{"compound": "Pt3Al on amorphous SiO2", "method": "r2SCAN with HSE06 band edges", "remark": "a learned potential made the glass; doubtful", "hole barrier [eV]": 4.39}
{"compound": "Ir3Hf on top of a-Al2O3", "method": "r2SCAN with HSE06 band edges", "remark": "a learned potential made the glass; doubtful", "hole barrier [eV]": 3.76}
{"compound": "AlY on amorphous HfO2", "method": "r2SCAN with HSE06 band edges", "remark": "a learned potential made the glass; doubtful", "hole barrier [eV]": 4.50}
{"compound": "Al3Tc on top of a-SiO2", "method": "r2SCAN with HSE06 band edges", "remark": "a learned potential made the glass; doubtful", "hole barrier [eV]": 5.25}